Crystal  Symmetry  System  Theory  Remark  Result
α-quartz SiO2(0001) with 9.7 geminal silanols per nm², after 6.3 exchanges per nm² of OH for F  -  one impact of a neutral 50 eV Ar atom, incident along the normal, aimed at a point 0.1 Å from the highest Si atom, on a line that passes 1.10 Å from F 0.1 Å above the top and 1.50 Å from O 0.4 Å below the top, slab at 0 K, depths below the host's highest atom, negative above it  r2SCAN molecular dynamics  one trajectory, not a mean  projectile depth at 0.8 fs -3.20 Å; projectile depth at 5 fs -2.55 Å; projectile depth at 9.2 fs -1.90 Å; projectile depth at 13.6 fs -1.26 Å; projectile depth at 18.6 fs -0.63 Å; projectile depth at 22.2 fs -0.30 Å
monoclinic ZrO2  P2_1/c, No. 14  Ga–Cl complex (Ga_Zr–Cl_O), in its lowest form at each charge  r2SCAN  not checked against measurements  algebraically smallest eigenvalue of Pij, the elastic dipole tensor, in the 0 charge state (positive if the crystal expands) -2.5 eV; intermediate eigenvalue of the elastic dipole tensor in charge state 0 (positive for lattice expansion) 9.8 eV; largest principal value of the elastic dipole tensor in charge state 0 (positive for lattice expansion) 14.6 eV
a shorted capacitor of polar (Pca21) Hf0.5Zr0.5O2 (001) between W(110) electrodes  -  8 cation planes thick, ordered alloy, bcc W strained to fit the film, abrupt single-domain model, polarization counted from cubic fluorite, with Y in place of all the outermost cations and 1/2 O removed for each outermost cation at its top interface, polarized away from the top interface  PBEsol on r2SCAN+rVV10 geometries  not checked against measurements  through-thickness electric field in the film (positive along P, negative against it) -3.1 MV/cm
bare (110)-oriented Mo  -  band of the rock of CH3 bonded to C (mixed with the twist of CH2 bonded to C and three Mo; the lower in wavenumber of 2 such; one mode per cell) at the reacting site before the step Et* → CH2=CH2* + H* (earlier: Et is adsorbed alone), 1.1 nm² cell  r2SCAN+rVV10  -  fraction of the band's vibrational character from the assigned motion 75 %
ZnO (P63mc) with Mo on 6.25% of the Zn sites (2.6×10²¹ cm⁻³)  -  periodic array of neutral dopants, at the undoped r2SCAN lattice, site symmetry m, no spin-orbit coupling  HSE06 on r2SCAN geometries  not checked against measurements; another form is close in energy, and other methods may prefer it; the conduction band edge is ill-defined  change in energy on doping of the lowest component of the split majority-spin conduction band edge -0.535 eV; spectral weight of the lowest sublevel of the split conduction band edge (majority spin) 70 %; 2nd-lowest majority-spin CBM sublevel shift (doped minus undoped) 0.180 eV; majority-spin spectral weight of the second-lowest split conduction-band-edge level 22 %
amorphous In-Ga-Zn oxide (In:Ga:Zn = 1:3:6)  -  Zn atom (bonded to 5 O; 3.83 Å from the defect) at an O vacancy with one H 3.6 Å away (charge -1; as H on metal; the missing O was bonded to 4 Zn; the metals nearest to the vacant site are Zn at 1.6 Å, In at 1.6 Å, Zn at 1.9 Å, Zn at 3.3 Å and Zn at 3.5 Å)  LAK on r2SCAN geometries  such values missed their lab check; a learned potential made the glass; metals trap two of the electrons, and in HSE06 such forms are almost never as stable as charge +1  ⁶⁷Zn NMR quadrupolar coupling parameter C_Q 17.6 MHz
hydroxylated hexagonal La2O3(0001), with 10.0 OH per nm²  -  Br atom (bonded to 2 La of the surface; accepting 2 H bonds from O) of reacted HBr (split into Br (on La) and H (on O)), coverage 0.83 per nm²  r2SCAN ΔSCF on r2SCAN+rVV10 geometries  not checked against measurements; one of several forms of this termination; the surface is metastable, as it has a lower form; other products may be lower; a little less sure, as it converged slowly  ΔBE(Br 3d5/2) vs. Br bonded to H in HBr(g) -5.22 eV; screening contribution to the Br 3d5/2 binding energy shift with respect to Br bound to H in gaseous HBr -2.29 eV
hydroxylated rutile SnO2 (110) surface with terminal and bridging OH densities of 4.7 and 4.7 nm⁻² respectively  -  reaction O-H* + Sn(OMe)4 → O-Sn(OMe)3* + MeOH (first ligand exchange), 1.29 nm² cell  RPBE//r2SCAN+rVV10  not checked against measurements; other bonds change too; sensitive to the slab's thickness  reactant adsorption energy (negative if bound) 0.19 eV; energy of the separated products relative to the separated reactants 0.39 eV; E(adsorbed products) − E(separated reactants), before desorption 0.55 eV; desorption energy of the volatile product -0.17 eV
amorphous indium zinc oxide with an atomic In:Zn ratio of 2:1  -  O atom (neighbours Zn at 2.01 Å (which has 4 O), In at 2.03 Å (4 O), In at 2.17 Å (6 O), In at 2.23 Å (6 O); 3.92 Å from the defect) at an O vacancy (charge +2; the missing O was bonded to 3 In and 1 Zn; nearest metals In at 2.3 Å, Zn at 2.4 Å, In at 2.7 Å, In at 2.8 Å and In at 3.0 Å), 1 eV broadening, energy scale calibrated to ZnO's measured peak  r2SCAN with a full core hole  such values missed their lab check; a learned potential made the glass; includes a lasting rearrangement of the glass  photon energy at which the O K-edge absorption cross section first reaches 0.25 Mb 531.58 eV; O K-edge XAS intensity-weighted average energy (IWAE, 528–548 eV) 538.27 eV; E_peak (O K-edge XAS, peak 1 of 3) 534.7 eV; hν at the 2nd of 3 O K-edge absorption maxima 537.3 eV; position of the 3rd of 3 oxygen K-edge X-ray absorption peaks 541.1 eV
beta-Ga2O3  C2/m, No. 12  Mg–F complex (Mg_Ga–F_O), charge +1, spin 1/2, on the O site with 3 Ga at a mean 1.91 Å and the Ga site with 6 O at a mean 2.00 Å, about C1 symmetry, nucleus: O with 3 Ga at 1.84 to 1.97 Å, 3.04 Å from the atom with the most spin  HSE06  -  smallest-magnitude principal value of the ¹⁷O hyperfine tensor 0.07 MHz; oxygen-17 hyperfine interaction tensor eigenvalue with the middle absolute value 0.18 MHz; ¹⁷O A-tensor eigenvalue of largest magnitude -12.0 MHz; core correction A1c to the ¹⁷O Fermi-contact hyperfine coupling 3.18 MHz
an O vacancy near the interface of amorphous Al2O3 on monolayer MoS2  -  2.6 Å into the amorphous Al2O3 from interface 2, at a site bonded to 3 Al  r2SCAN+rVV10  one site in one model; one charge is only metastable; the same calculation in HSE06 missed its lab check  (+1/0) charge transition level above the VBM of monolayer MoS2 1.81 eV
oxidation of Si(SiH3)2(OH)-H at its Si-H bond by H2O2 with F⁻ ions in aqueous solution (cluster model of Si)  -  3 further explicit waters, etchant at 1 mol/L, its parts already together, multistep oxidation  PBE0-D3(BJ)/SMD//B3LYP-D4  this method missed its lab check; the change with temperature is unreliable  common logarithm of the transition-state theory (TST) rate per bond per second with 1 molar pre-associated etchant at 80 °C -0.3